Simulation summary

Si-O hydrolysis step in acidic wet etching of low-k OSG (modeled by the Si(CH3)(OH)2-OSiH3 cluster) with aqueous H3O⁺, 2 further explicit waters, etchant at 1 mol/L, associative path by ωB97M-V/C-PCM//B3LYP-D4 (remark: this method missed its lab check; the change with temperature is unreliable; probably too high, as the hydronium must stay beside the bond) -> log10 of the Eyring rate per bond in s⁻¹ (80 °C, 1 mol/L of etchant) -0.6, log10 of the Eyring rate per bond in s⁻¹ (160 °C, 1 mol/L of etchant) 0.3
amorphous oxide with a metal composition of In:Ga:Zn = 2:3:1, O atom (bonded to 1 In, 1 Ga and 1 Zn; 2.77 Å from the defect) at an O vacancy holding two H (charge 0; as two H on metals; the missing O was bonded to 1 In and 2 Ga; nearest metals Ga at 2.0 Å, In at 2.1 Å, Ga at 2.5 Å, In at 3.0 Å and Ga at 3.4 Å) by LAK on r²SCAN geometries (remark: such values missed their lab check; a learned potential made the glass) -> quadrupole coupling C_Q of ¹⁷O 2.92 MHz
H_i near the SiO2/GaN(1-100) interface, 2.1 Å into the amorphous SiO2 from interface 1, bonded to 1 O at charge +1, bonded to 1 Ga at charge -1 by TASK (remark: one site in one model; a metastable level in HSE06; the H stays a proton, with its electrons on the stack's own atoms; the same calculation in HSE06 missed its lab check) -> transition level above valence band of GaN (+1/0) 3.06 eV
Al(CH3CH(CH2)CH3)2(hfac) adsorbed on Al/Cu-terminated θ-CuAl2(101), hfac: hexafluoroacetylacetonate by rev-vdW-DF2 (remark: the surface itself rearranges) -> longest C-F bond length within the adsorbate 1.37 Å
reaction SiH2Cl2* → SiH2Cl* + Cl* on Si-terminated IrSi(011) (axes b < a < c) precovered with 4.4 PF3 per nm², 1.57 nm² cell by harmonic transition-state theory on RPBE//rev-vdW-DF2 -> log10 of the backward rate constant in s⁻¹ (300 °C, per site at unit coverages) 2.1, log10 of the reaction probability per collision from the gas (300 °C, if the layer doesn't block it) -24.1
bare, distorted (100) surface of cubic TaN, surface Ta atom (bonded to 5 N, and to C of the adsorbate; 0.6 Å below the adsorbate-free surface's top heavy atom) beside intact adsorbed Pt(MeCp)Me3, coverage 0.65 per nm² by r²SCAN ΔSCF on r²SCAN+rVV10 geometries (remark: its lab check passed, but had no case like this; the thin slab distorts; the surface is metastable, as it has a lower form; partly dissociated, with a bond stretched by over 18%; the slab is probably too thin, so it may be 0.4 eV off) -> core-level Ta 4f7/2 binding-energy shift (relative to the substrate's own line) -0.03 eV, initial-state part of the Ta 4f7/2 shift (relative to the substrate's own line) -0.11 eV, final-state (screening) part of the Ta 4f7/2 shift (relative to the substrate's own line) 0.08 eV
Na/Nb co-doped BaTiO3 perovskite (2 Na replacing Ba and 2 Nb replacing Ti per 8 f.u.), one quasi-random cell, stress-free, space group Cm, pseudocubic axes a ≤ b ≤ c by r²SCAN+rVV10 (remark: not checked against measurements; includes local shifts around the defects) -> mean polar displacement of Ti along a 0.067 Å, mean polar displacement of Ti along b 0.067 Å, mean polar displacement of Ti along c 0.165 Å
C [Fd-3m], In on C's site at the intrinsic stacking fault on (111), charge 0, with its carrier, as in a heavily doped crystal by DFT-r2SCAN (remark: not checked against measurements) -> segregation energy (on the site nearest the fault plane, negative if bound) -0.974 eV
anatase TiO2, (N_O + N_O) complex, charge -1, spin 1/2, about C1 symmetry, nucleus: N with 3 Ti at 1.87 to 1.92 Å, part of the defect, 2.7 Å from the atom with the most spin by DD-PBE0 on HSE06 geometries (remark: this charge is never the stable one) -> isotropic ¹⁴N hyperfine coupling a 8.55 MHz, axial ¹⁴N hyperfine coupling b (A∥ = a + 2b) 5.69 MHz, quadrupole coupling eQVzz/h of ¹⁴N 1.91 MHz, net spin on the atom (in its Voronoi cell) 0.120 electrons
O_i in the interfacial region of Si2N2O on Si(001), 3.8 Å into the Si from interface 2, bonded to 2 Si at charge 0 by TASK (remark: one site in one model; shallow levels aren't counted) -> stable charge across the gap of Si 0.00 e
hydroxylated monoclinic HfO2(001) surface (7.6 bridging OH/nm²), C atom (in C7H12HfNO; bonded to H, 2 C and Hf; one of 5 alike) of the adsorbed product of the step O-Hf(C5H5)(NMe2)2* + H2O → O-Hf(C5H5)(NMe2)(OH)* + HNMe2 (earlier: HfCp(NMe2)3 binds at O-H and loses NMe2 as HNMe2), coverage 0.95 per nm² by r²SCAN ΔSCF on r²SCAN+rVV10 geometries (remark: not checked against measurements; the product may have lower forms) -> core-level C 1s binding-energy shift (relative to C bonded to H, 2 C and Hf in gaseous HfCp(NMe2)3) 0.02 eV, initial-state part of the C 1s shift (relative to C bonded to H, 2 C and Hf in gaseous HfCp(NMe2)3) 0.89 eV, final-state (screening) part of the C 1s shift (relative to C bonded to H, 2 C and Hf in gaseous HfCp(NMe2)3) -0.87 eV
a-GaZnO (Ga:Zn = 1:1), Zn atom (neighbours O at 1.91, 2.00 and 2.05 Å; H at 1.62 Å; nearest metal Zn at 2.82 Å; 1.62 Å from the defect) at an O vacancy holding two H (charge 0; as two H on metals; the missing O was bonded to 2 Ga and 1 Zn; nearest metals Ga at 1.7 Å, Ga at 2.0 Å, Zn at 2.4 Å, Zn at 3.0 Å and Zn at 3.3 Å) by HSE06 on r²SCAN geometries (remark: such values missed their lab check; a learned potential made the glass) -> quadrupole coupling C_Q of ⁶⁷Zn -17.6 MHz, field-gradient asymmetry η 0.29
amorphous In-Ga-Zn oxide (In:Ga:Zn = 2:1:3), O atom (bonded to 1 Ga and 2 Zn; 2.90 Å from the defect) at interstitial H (charge -1; as a hydroxyl; nearest metals Ga at 2.3 Å, Zn at 2.6 Å, Ga at 2.6 Å, In at 2.8 Å and In at 2.8 Å) by LAK on r²SCAN geometries (remark: such values missed their lab check; a learned potential made the glass; metals trap two of the electrons, and in HSE06 such forms are almost never as stable as charge +1; includes a lasting rearrangement of the glass) -> quadrupole coupling C_Q of ¹⁷O 3.26 MHz
w-AlN, (Ge_Al + Ti_Al) complex, in its lowest form at each charge by DFT-HSE06 (remark: not checked against measurements) -> relaxation volume (charge -1, Fermi level at the valence band top) 11.4 Å³, relaxation volume (charge -1, Fermi level at the conduction band bottom) 4.4 Å³, slope of the formation energy with tensile biaxial strain in the (001) plane (charge -1, Fermi level at the valence band top) -276 meV/%, slope of the formation energy with tensile strain under uniaxial stress along [100] (charge -1, Fermi level at the valence band top, minimum over orientations) -103 meV/%, slope of the formation energy with tensile strain under uniaxial stress along [100] (charge -1, Fermi level at the valence band top, maximum over orientations) -96 meV/%
4H-SiC [P63mc], C on Si's site next to S on C's site, 4H polytype, charge 0, on the C site with 4 Si at 1.88 to 1.90 Å and the Si site with 4 C at 1.88 to 1.89 Å, atom: Si with 3 C at 1.85 Å and 1 S at 2.14 Å, 2.1 Å from the defect by HSE06 ΔSCF on r²SCAN geometries (remark: such values missed their lab check; the frozen core may make Si's shifts 10 to 20% too large) -> core-level Si 2p binding-energy shift (relative to the same site in the perfect crystal) 0.48 eV, core-level Si 2p binding-energy shift (relative to the mean over Si's sites in the perfect crystal) 0.50 eV
interstitial Fe inside the layer in free-standing monolayer InSe by DFT-HSE06 (remark: the same atoms are lower as another defect; not checked against measurements) -> binding energy of the free neutral atom to the sheet (positive if bound) 1.23 eV
bare Ir(111), Br atom (bonded to Ti) of intact adsorbed TiBr4, coverage 0.98 per nm² by PBEsol ΔSCF on r²SCAN+rVV10 geometries (remark: its lab check passed, but had no case like this) -> core-level Br 3d5/2 binding energy (from the Fermi level, calibrated to one measured line) 68.16 eV
Si-terminated HfSi(210) slab with SiF3I adsorbed (bulk axes b < c < a) by detailed balance with unit sticking on rev-vdW-DF2 (remark: this method missed its lab check on binding energies) -> log10 of the desorption rate constant in s⁻¹ (200 °C) 9.3, log10 of the desorption rate constant in s⁻¹ (300 °C) 10.4, log10 of the desorption rate constant in s⁻¹ (400 °C) 11.2
PtCoO2 (platinum cobalt oxide) [R-3m], delafossite structure, in tension along [10-10], other stresses relaxed by DFT-PBEsol -> true tensile stress (at 15% tensile strain) 31.3 GPa, true tensile stress (at 17.5% tensile strain) 32.4 GPa, true tensile stress (at 20% tensile strain) 32.2 GPa, true tensile stress (at 22.5% tensile strain) 30.2 GPa
ZnSnO3 in the amorphous state, reaction Zn-O + H2 → Zn-H + H-O of one molecule with one Zn-O bond, at one 2.07 Å bond picked as typical, with the attacked Zn bonded to 4 O, and the leaving O to 3 Zn and 1 Sn at angles of 80°, 109° and 125° to the bond by rev-vdW-DF2 on r²SCAN+rVV10 geometries (remark: not checked against measurements; a learned potential made the glass; other bonds change too; the search is unsure in glasses with a metal; the energy may include a settling of the glass) -> energy of the molecule beside the bond before it reacts (relative to the free gas and the empty glass) 0.76 eV
α-cristobalite SiO2(101) surface with a single-silanol density of 4.9 nm⁻², reaction O-ZnMe* + O3 → O-Zn(OOOMe)* (oxidant's insertion; following O-H* + ZnMe2 → O-ZnMe* + CH4; the grafted Zn is bonded to one O of the surface), 1.63 nm² cell by r²SCAN+rVV10 (remark: its electronic state is in doubt; the surface has already gained unpaired spins) -> zero-point correction to the activation barrier (from the adsorbed state) 0.01 eV, zero-point correction to the adsorption energy before reaction -0.01 eV
V_N–2H complex near the interface of Si3N4 on the polar GaN faces, 1.4 Å into the GaN from interface 1, the Ga face, (0001), of GaN against Si3N4 by DFT-HSE06 (remark: one site in one model) -> net spin moment (charge state -1) 0.00 μB
GaSb (F-43m) at a substitutional Se doping level of 2.7×10²⁰ cm⁻³ (Sb-site dopant fraction x = 1.56%), periodic array of neutral dopants, at the undoped r2SCAN+rVV10 lattice, no spin-orbit coupling by DFT-r2SCAN (remark: not checked against measurements) -> number of free electrons per dopant 1
MgAl2O4 [Fd-3m], spinel structure, in shear on (111) along [1-10], other stresses relaxed by DFT-r2SCAN -> distance between the Al-O neighbours that the load stretches most (at 17.5% shear strain) 2.015 Å, distance between the Al-O neighbours that the load stretches most (at 21% shear strain) 2.038 Å, distance between the Al-O neighbours that the load stretches most (at 24.5% shear strain) 2.067 Å